{"formula": "Si(110) slab with H atoms on the remaining surface sites", "case": "band of the antisymmetric deformation of SiH3 bonded to Si (2 modes per cell) at the reacting site after the step SiH4(g) → SiH3* + H* (at two bonded surface atoms (bare Si and bare Si)), 1.3 nm² cell", "xc": "rev-vdW-DF2", "remark": "not checked against measurements; the product may have lower forms", "IR band intensity per simulation cell (electric field along the surface normal) [km/mol]": 3.1}